{"compound": "vacuum-separated ZrO2 (001) slab containing 6 cation planes and constructed from the non-centrosymmetric orthorhombic structure (space group Pca2_1)", "system": "polar axis [001], clean surfaces, cell relaxed in plane, unrelaxed areas, surfaces named by the polarization before relaxation", "method": "r2SCAN+rVV10", "remark": "not checked against measurements; the film left that phase as it relaxed, and what it became depends on the search", "mean metal–ligand bond distance ⟨d⟩ in metal layer 1 numbered from the positive polar face [Å]": 2.075, "mean metal–ligand bond distance ⟨d⟩ in metal layer 2 numbered from the positive polar face [Å]": 2.119, "mean metal–ligand bond distance ⟨d⟩ in metal layer 3 numbered from the positive polar face [Å]": 2.129, "mean metal–ligand bond distance ⟨d⟩ in metal layer 4 numbered from the positive polar face [Å]": 2.129, "mean metal–ligand bond distance ⟨d⟩ in metal layer 5 numbered from the positive polar face [Å]": 2.119, "mean metal–ligand bond distance ⟨d⟩ in metal layer 6 numbered from the positive polar face [Å]": 2.075}
{"compound": "free-standing (112) slab of tetragonal (P42/nmc) HfO2 with 8 cation layers", "system": "indexing cell 3.6 × 3.6 × 5.2 Å, biaxial strain: -1.5%, adsorbates: none", "method": "r2SCAN+rVV10", "remark": "not checked against measurements; it may have no barrier to the lower form; only metastable", "mean cation–anion bond length in cation layer 1 (numbered from the surface, average of the two faces) [Å]": 2.088, "mean cation–anion bond length in cation layer 2 (numbered from the surface, average of the two faces) [Å]": 2.099, "mean cation–anion bond length in cation layer 3 (numbered from the surface, average of the two faces) [Å]": 2.152, "mean cation–anion bond length in cation layer 4 (numbered from the surface, average of the two faces) [Å]": 2.112}